DFT results

At the EAM (force field) level, intermetallic CoNi4 in R-3m (under uniaxial strain of -1.2% in the [0001] direction) shows a V/N of 11 Å³ per atom.
At the SevenNet-0 (machine-learned potential) level, ordered Hf0.5Zr0.5Ga in C2 shows a V/N of 19 Å³ per atom.
At the MACE-MPA-0 (machine-learned potential) level, TaCoRuAl5 in Pmm2 (remark: doubtful: it relaxed to a cell whose proportions differ from the given one's by over 8%) shows a V/N of 14 Å³ per atom.
According to HSE06+D3, C8H4As2 in P21/c has a V/N of 16 Å³ per atom.
According to DFT-PBEsol, intermetallic V2NiRh in Cmcm (under uniaxial strain of +3% in the [100] direction) has a V/N of 12 Å³ per atom.
At the DFT-r2SCAN level, platinum copper silicide (Pt5CuSi) in P4/mmm shows a V/N of 15 Å³ per atom.
At the PET-MAD-S 1.6 (machine-learned potential) level, intermetallic ScWMo4 in C2/m (under uniaxial strain of +2% in the [001] direction) shows a V/N of 17 Å³ per atom.
At the SevenNet-0 (machine-learned potential) level, Sc4RuCo in P4/mmm shows a V/N of 20 Å³ per atom.
At the BEEF-vdW level, NTi2Zn MAX phase ((0001) biaxial strain, ε = -1%) shows a V/N of 13 Å³ per atom.
According to DFT-r2SCAN, La2O2Sb in I4/mmm has a V/N of 23 Å³ per atom.
At the r2SCAN+D3(BJ) level, Hf2S4Se6Sn3 in P3m1 ((0001) biaxial strain, ε = -0.75%) shows a V/N of 24 Å³ per atom.
At the PET-OMAD-S (machine-learned potential) level, lanthanum iridium oxide (La2IrO5) in I4/m (at p = 10 GPa) shows a V/N of 14 Å³ per atom.